First-principles data

When MoCl5 adsorbed on hydroxylated hexagonal La2O3(0001), with 10.0 OH per nm² (1.20 nm² cell) is calculated with r2SCAN+rVV10 (remark: not checked against measurements; includes a rearrangement of the surface; the slab has a lower form; the surface has many forms, and lower ones may exist), the E_ads of the molecule (negative = bound) is -4.52 eV.
When the reaction MoF6 → MoF5* + F* at a full inhibitor layer of butanethiol (bound by BuSH → C4H9S* + ½ H2; 6.1 per nm²) on W(110) (clean surface) (1.48 nm² surface unit cell, gas-phase pressure of 10 Pa) is calculated with transition-state theory on r2SCAN+rVV10 (remark: not checked against measurements; each molecule is taken to wait as the bound ion; from a constrained structure, not a true saddle; other bonds change too; the adsorbed precursor is ionized, so this holds only at about one per cell; the inhibitors move aside, over an unknown barrier; the top may be a constrained point on the way into the layer; with estimated vibrations), the log10(net TOF / s⁻¹) at 250 °C, without competing reactions is -6.0, the log10(net TOF / s⁻¹) at 400 °C, without competing reactions is -2.2 and the log10(net TOF / s⁻¹) at 550 °C, without competing reactions is -1.4.
We ran r2SCAN+rVV10 on the reaction [C5H8N]* + Ru(tmm)(CO)3 → [C5H8N]Ru(tmm)(CO)2* + CO (Ru(tmm)(CO)3 = tricarbonyl(trimethylenemethane)ruthenium) at a full inhibitor layer of pentanenitrile (bound by BuCN → C5H8N* + ½ H2; 2.8 per nm²), less one molecule per cell, on pristine TiN(100) (1.78 nm² surface unit cell) (remark: an unconfirmed saddle) and found that its Bader charge of the reacting N atom at the transition state is -1.43 e, its Bader charge of the reacting Ru atom at the transition state is 0.84 e and its Bader charge of the reacting C atom at the transition state is 1.11 e.
When the reaction Hf(NMe2)4 → Hf(NMe2)3* + NMe2* (Hf(NMe2)4 = tetrakis(dimethylamido)hafnium) at a full inhibitor layer of phenol (bound by phenol → C6H5O* + ½ H2; 2.5 per nm²) on Ru(0001) (clean surface) (1.57 nm² surface unit cell) is calculated with optB88-vdW//r2SCAN+rVV10 (remark: not checked against measurements; the inhibitors move aside, over an unknown barrier), the adsorbed-product state energy with respect to the isolated reactants is -1.21 eV.
When MoO2Cl2 adsorbed on a full inhibitor layer of (dimethylamino)trimethylsilane (bound by SiMe3(NMe2) → SiC5H14N* + ½ H2; 1.9 per nm²), less one molecule per cell, on Ir(111) (clean surface) (1.59 nm² surface unit cell) is calculated with r2SCAN+rVV10 (remark: not checked against measurements), the E_ads of the molecule (negative = bound) is -2.59 eV.
When SiHCl3 adsorbed on 2×1-reconstructed Ge(100) with both atoms of each dimer terminated by one H apiece (1.28 nm² surface unit cell) is calculated with r2SCAN+rVV10 (remark: not checked against measurements), the E_ads of the molecule (negative = bound) is -0.32 eV.
When trihydrido(trimethylamine)aluminium adsorbed on amorphous SiO2 with 4.1 OH per nm² (1.45 nm² cell) is calculated with transition-state theory on ωB97M-V//r2SCAN+rVV10 (remark: not checked against measurements; one patch of a glass that a learned potential made; the slab has a lower form), the Ea(molecular desorption, 250 °C) in the Arrhenius rate law is 1.01 eV, the log10 of the rate constant for non-dissociative desorption in s⁻¹ at 150 °C is 4.8, the log10 of the rate constant for non-dissociative desorption in s⁻¹ at 250 °C is 7.1, the log10 of the rate constant for non-dissociative desorption in s⁻¹ at 350 °C is 8.6 and the log10 of the rate constant for non-dissociative desorption in s⁻¹ at 450 °C is 9.7.
We ran r2SCAN+rVV10 on the reaction MoO2(acac)* + H2 → MoHO2* + Hacac on hydroxylated monoclinic ZrO2(-111), with 4.5 bridging OH per nm², carrying the product of O-H* + MoO2(acac)2 → O-MoO2(acac)* + Hacac (1.33 nm² cell) and found that its Bader charge of the reacting Mo atom at the transition state is 2.69 e.